DFT results

[B2GP-PLYP-D3(BJ)//ωB97X-D3(BJ)] the gas-phase dissociative electron attachment e⁻ + HfF(NMe2)3 → Hf(NMe2)3⁻ + F (remark: not checked against measurements): E_th (thermochemical, 0 K) = 6.89 eV
[r²SCAN with semicore states] amorphous In-Zn-O with In:Zn = 1:2, O atom (bonded to 4 Zn at 1.97 to 2.02 Å), pristine structure from quench run 1 (remark: such values missed their lab check; a learned potential made the glass): oxygen-17 quadrupolar coupling C_Q = 2.61 MHz
[transition-state theory on ωB97M-V//r²SCAN+rVV10] amorphous Al2O3 with 7.2 OH per nm², (1-ethyl-1,4-cyclohexadiene)(ethylbenzene)ruthenium adsorbed, 1.11 nm² cell, gas at 10 Pa (remark: not checked against measurements; one patch of a glass that a learned potential made; the slab has a lower form): log₁₀ of the equilibrium fractional surface coverage of the undissociated molecule at 250 °C, reactions excluded = -2.7
[HSE06 + Boltzmann transport with a constant mean free path] tetragonal Ge2 Pd2 Sr1 in I4/mmm, structure optimized with r2SCAN (remark: not checked against measurements): Δρ_⊥/ρ_0 (orbital, averaged over three axes, Bλ = 100 T·nm) = 1.4 %, Δρ_⊥/ρ_0 (orbital, averaged over three axes, Bλ = 1000 T·nm) = 36 %, longitudinal orbital MR (three-axis average, field × mean free path = 100 T nm) = 0.78 %, longitudinal orbital MR (three-axis average, field × mean free path = 1000 T nm) = 17 %